Calculated properties

1. CdAlPS (R3m): r2SCAN elastic tensor component C13 46.77 GPa, elastic tensor component C33 150.0 GPa, elastic tensor component C44 27.91 GPa, Poisson's ratio (Hill) 0.309, aggregate compressional wave velocity VP 5.656 km s⁻¹, transverse wave speed cT in a polycrystalline solid 2.974 km s⁻¹
2. Mg3Rh2CuIn3 (P-62m): PET-OMat-S (machine-learned potential) lowest optical-branch frequency at the BZ center (negative for an imaginary mode) 90.53 cm⁻¹
3. Y3PdAl3Si2 (P-62m): r2SCAN+SOC ΔHf -0.9 eV/atom
4. Au6In (C2/m): r2SCAN mean interatomic distance between gold and its 12 nearest neighbouring atoms 2.943 Å
5. V3Mo2 (R-3m): PET-OMat-S (machine-learned potential) ΔHf -0.1 eV/atom
6. TiTa7 (P4/mmm): r2SCAN lowest optical-branch frequency at the BZ center (negative for an imaginary mode) 78.73 cm⁻¹
7. NaCl-type magnesium selenide: r2SCAN ρ_calc 4.205 g/cm3, mean NN distance 2.732 Å, a-axis length 5.464 Å, minimum Mg–neighbor distance d_min 2.732 Å [experiment: density = 4.21 g/cm³ (rock salt), a = 5.45 Å (rock-salt, 298 K)]
8. ordered Hf0.5Ti1.5N (Imma): optB88-vdW DOS within ~0.4 eV of EF 0.529 states/eV per atom